ordered Hf0.5Zr0.5O2 (Pc), Mg–vacancy defect pair (Mg_Hf–V_O), O site, 2 Hf + 2 Zr neighbours at a mean 2.19 Å, net moment 1 μB at charge -1 and 0 μB at charge -2, metastable form at charge -1 | r2SCAN meta-GGA (remark: the host also self-traps holes; such barriers missed their lab check, and real ones can be far lower) | classical hole-capture energy barrier from the crossing of the configuration-coordinate curves, initial charge -2 2.29 eV | Marcus barrier for hole capture in charge state -2 2.29 eV
missing O atom with H added, near the boundary of amorphous Hf0.5Zr0.5O2 on amorphous SiO2, in the amorphous Hf0.5Zr0.5O2, 0.3 Å away from interface 1 | r2SCAN meta-GGA (remark: one site in one model; not checked against measurements) | energy released on binding a free H atom, with the defect in charge state +1 both before and after 4.08 eV | energy released on binding a free H atom, with the defect in charge state 0 both before and after 2.05 eV
3C-SiC (F-43m), S–vacancy defect pair (S_Si–V_Si), lowest-energy structure on the migration pathway | DFT (PBEsol) (remark: not checked against measurements) | lowest eigenvalue of the elastic dipole tensor in charge state +1, with the Fermi level at the VBM (positive for lattice expansion) -32.6 eV | elastic dipole P_mid (intermediate eigenvalue, positive for outward expansion of the crystal), charge +1, E_F = VBM -7.6 eV | maximum eigenvalue of the elastic dipole tensor P_ij for q = +1 and E_F = E_VBM (positive = expansive) 0.3 eV
α-cristobalite SiO2(101) surface with 4.9 single silanol groups per nm², band of the bend of CH bonded to two C and Hf (mixed with the C-C stretch of CH bonded to two C and Hf; the 3rd highest in wavenumber of 6 such; 4 modes per cell) at the reacting site after the step O-H* + HfCp2Me2 → O-Hf(C5H5)2Me* + CH4, supercell cross-section 1.6 nm² | DFT (PBEsol) (remark: such values missed their lab check in r2SCAN+rVV10; the product may have lower forms) | harmonic vibrational frequency (intensity-weighted average) 1047 cm^-1
Si,Ce-codoped polar orthorhombic ZrO2 (Pca2₁) with 3.12% Si and 3.12% Ce on the cation sites, stress-free, single Zr30SiCeO64 special quasirandom structure, collective polarization reversal through the nonpolar tetragonal intermediate | r²SCAN+rVV10 | mean anion–cation relative displacement 0.442 Å | mean effective charge of an anion over its switching displacement -1.96 e
diamond cubic Si (Fd-3m), interstitial Si, net spin 0 μB at charge +2 and 1 μB at charge +1 | HSE06 hybrid DFT (remark: one charge is never the lowest (negative U); such barriers missed their lab check, and real ones can be far lower) | classical hole-capture energy barrier from the crossing of the configuration-coordinate curves, initial charge +1 0.09 eV
monoclinic HfO2, Sn–Ti defect pair (Sn_Hf–Ti_Hf), charge -1, spin 1/2, about C1 symmetry, nucleus: Ti with 7 O at 2.02 to 2.28 Å, part of the defect and with the most spin | DD-PBE0 on HSE06 geometries (remark: transition-metal guests' couplings missed their lab check; much of the isotropic part may be the PAW potential's error; the orbital term is left out, and may be large) | isotropic part of the ⁴⁷Ti hyperfine tensor 42.0 MHz
amorphous ZrSiO4 network, reaction Si-O + H2 → Si-H + H-O of one molecule with one Si-O bond, representative scissile bond of 1.64 Å, attacked Si center 4-fold coordinated by O, departing O 2-fold by Si with a bond angle of 120° | r²SCAN+rVV10 (remark: this method missed its lab check on reaction energies; a learned potential made the glass; other bonds change too; the search is unsure in glasses with a metal) | reaction energy ΔE referenced to the isolated molecule and the bare glass, negative if favorable 1.73 eV